amorphous InGaZnO4 (cooled at 3 K/ps), O atom (bonded to 2 In and 2 Zn; 3.36 Å from the defect) at an O vacancy holding two H (charge +2; as one H on metal and a hydroxyl; the missing O was bonded to 2 In, 1 Ga and 1 Zn; nearest metals Ga at 1.9 Å, Zn at 2.1 Å, In at 2.3 Å, In at 2.5 Å and Zn at 3.3 Å) by r²SCAN (remark: such values missed their lab check; a learned potential made the glass; the sign means little, as η is near 1) -> ¹⁷O QCC (C_Q) 1.59 MHz, quadrupolar asymmetry parameter ηQ 0.90
amorphous InGaZnO_x (In/Ga/Zn molar ratio 4/1/1), O atom (bonded to 3 In and 1 Ga at 1.94 to 2.25 Å), non-defective cell, melt-quench realization 1 by r2SCAN with semicore states (remark: such values missed their lab check; a learned potential made the glass) -> ¹⁷O QCC (C_Q) 1.64 MHz
amorphous InGaZnO_x (In/Ga/Zn molar ratio 3/1/1), O atom (bonded to 4 In; 3.93 Å from the defect) at interstitial H (charge -1; as H on metal; nearest metals In at 1.8 Å, In at 2.2 Å, Ga at 2.9 Å, In at 3.0 Å and Zn at 3.7 Å) by r²SCAN (remark: such values missed their lab check; a learned potential made the glass; usually not the lowest form at this charge; includes a lasting rearrangement of the glass) -> ¹⁷O QCC (C_Q) 1.49 MHz, quadrupolar asymmetry parameter ηQ 0.83
amorphous InGaZnO_x (In/Ga/Zn molar ratio 2/1/1), O atom (bonded to 3 In and 1 Ga; 2.60 Å from the defect) at an O vacancy holding two H (charge +2; as one H on metal and a hydroxyl; the missing O was bonded to 3 In and 1 Zn; nearest metals Zn at 1.8 Å, In at 2.1 Å, In at 2.4 Å, In at 2.4 Å and Ga at 3.8 Å) by HSE06 on r2SCAN geometries (remark: such values missed their lab check; a learned potential made the glass) -> ¹⁷O QCC (C_Q) 2.47 MHz